IrNi4Co [P-1] / r2SCAN / (ρλ)_max (worst transport axis) 15.7 ×10⁻¹⁶ Ω m² / spin polarization of the current 42 %